Compound  Space group  System  Theory  Remark  Result  measured
GePb3  Pmmn  -  LDA  -  near-Fermi-level density of states (DOS, window half-width ≈ 0.2 eV) 0.258 states/eV per atom  -
NaAlS2  R3m  -  PBEsol  -  electron effective mass 0.45 m_e  -
VCo4Ga3  Cmcm  P = 10 GPa  r2SCAN  -  near-Fermi-level density of states (DOS, window half-width ≈ 0.4 eV) 0.454 states/eV per atom; spin polarization ratio near the Fermi energy 55.91 %; largest atomic spin magnetic moment 0.710 μ_B  -
Tl4SnSe8  R3m  in the unit cell of In4SnSe8  HSE06  -  theoretical band gap 0.0 eV  -
Sc3S  Cmcm  -  r2SCAN  -  maximum distance from Sc to its first-shell neighbors 2.798 angstrom  -
YIrH6  R-3m  -  PBEsol  -  ΔEf -0.5 eV/atom  -
In2AlBSb4  Amm2  -  mTASK  -  near-Fermi-level density of states (DOS, window half-width ≈ 0.2 eV) 0.018 states/eV per atom  -
Mn2Li3Au3  Pmmm  -  PBEsol  not the ground state  lowest zone-center optical phonon frequency (negative if imaginary) 31.14 cm^-1  -
AgInSe2  Amm2  -  PET-OMat-S (machine-learned potential)  -  compression modulus 41 GPa  AgInSe2 (chalcopyrite, I-42d): bulk modulus 42 GPa
NbSn3S5Se3  Cm  P = 2 GPa  r2SCAN  -  theoretical band gap 0.0 eV  -
FePt2Ni  P4/mmm  +4.5% shear, axes [110] and [001]  r2SCAN-L  -  near-Fermi-level density of states (DOS, window half-width ≈ 0.2 eV) 0.773 states/eV per atom; average Fermi velocity 3.546 10⁵ m/s; spin polarization ratio near the Fermi energy -55.84 %; largest atomic spin magnetic moment 3.228 μ_B; strain energy 8.946 meV/atom; shear stress σs 4.797 GPa  -
15R-silicon carbide  R3m  +2.25% shear, axes [11-20] and [1-100]  r2SCAN+D4  -  hole conductivity effective mass (directional harmonic mean) 0.661 m_e  unstrained SiC (4H, P63mc): hole mass 1 m_e (density-of-states)